Simulation summary

r²SCAN+D3(BJ) predicts that La3NOS2 (#12) has a heat of formation of -2.72 eV/atom. r2SCAN gives a Bi dopant on a Ge site (Bi_Ge) (site 2 of 3) in Ge3Sb2SeTe5 (#1) (sublattice concentration 1/9) (remark: doubtful: it includes the strain energy of another functional's geometry) a substitution energy E_sub of -0.12 eV. PBEsol gives CsI2 (#12) an incompressibility of 8 GPa. vdW-DF-cx predicts that a neutral Co-on-La antisite in LaRh2CoB (P4/mmm) (30-atom cell) has a D(E) averaged from about 0.4 eV below to about 0.4 eV above EF of 0.722 states/eV per atom, a spin polarization near the Fermi level of -55.53 %, a M_tot per cell of 8.72 μB and a maximum spin magnetic moment on a single atom of 2.252 μB.